{"formula": "TaNb2O4(PO4)2F", "sg": "P21/c", "case": "hydrogen interstitial", "xc": "the study of a defect in HSE06 (with r²SCAN+rVV10's lattice and size correction)", "EC − ED of interstitial hydrogen (HSE06) [eV]": 0.37, "deepest defect level from the nearest band edge (HSE06) [eV]": 0.37, "formation energy of interstitial H⁺ at the valence band maximum (HSE06, relative to H2 gas) [eV]": -2.90}
{"formula": "Li3InO3", "sg": "R-3", "case": "hydrogen interstitial", "xc": "the study of a defect in HSE06 (on r²SCAN+rVV10's structures)", "EC − ED of interstitial hydrogen (HSE06) [eV]": 0.12, "HSE06 defect acceptor level above the VBM [eV]": 4.71, "deepest defect level from the nearest band edge (HSE06) [eV]": 0.12}
{"formula": "NaNd3Al2O8", "sg": "Amm2", "case": "hydrogen interstitial", "xc": "the study of a defect in HSE06 (with r²SCAN's lattice and size correction)", "remark": "4f levels left out", "EC − ED of interstitial hydrogen (HSE06) [eV]": 1.12, "HSE06 defect acceptor level above the VBM [eV]": 3.51, "deepest defect level from the nearest band edge (HSE06) [eV]": 1.12, "formation energy of interstitial H⁺ at the valence band maximum (HSE06, relative to H2 gas) [eV]": -1.85}
{"formula": "TaO2F", "sg": "Imma", "case": "hydrogen interstitial", "xc": "a hydrogen-like model (on r²SCAN+rVV10's band mass)", "remark": "a hydrogen-like estimate", "EC − ED of interstitial hydrogen (HSE06) [eV]": 0.01, "deepest defect level from the nearest band edge (HSE06) [eV]": 0.01}
{"formula": "KInO2", "sg": "R-3m", "case": "hydrogen interstitial", "xc": "a hydrogen-like model (on r²SCAN+rVV10's band mass)", "remark": "a hydrogen-like estimate", "EC − ED of interstitial hydrogen (HSE06) [eV]": 0.05, "deepest defect level from the nearest band edge (HSE06) [eV]": 0.05}
{"formula": "Ga2WN4", "sg": "R-3", "case": "hydrogen interstitial", "xc": "the study of a defect in HSE06 (with r²SCAN+rVV10's lattice and size correction)", "EC − ED of interstitial hydrogen (HSE06) [eV]": 0.44, "deepest defect level from the nearest band edge (HSE06) [eV]": 0.44, "formation energy of interstitial H⁺ at the valence band maximum (HSE06, relative to H2 gas) [eV]": -1.42}
{"formula": "TiSnO4", "sg": "P2/c", "case": "hydrogen interstitial", "xc": "the study of a defect in HSE06 (with r²SCAN+rVV10's lattice and size correction)", "EC − ED of interstitial hydrogen (HSE06) [eV]": 0.59, "deepest defect level from the nearest band edge (HSE06) [eV]": 0.59, "formation energy of interstitial H⁺ at the valence band maximum (HSE06, relative to H2 gas) [eV]": -2.58}
{"formula": "orthorhombic κ-Ga2O3", "case": "hydrogen interstitial", "xc": "a hydrogen-like model (on r²SCAN's band mass)", "remark": "a hydrogen-like estimate", "EC − ED of interstitial hydrogen (HSE06) [eV]": 0.01, "deepest defect level from the nearest band edge (HSE06) [eV]": 0.01}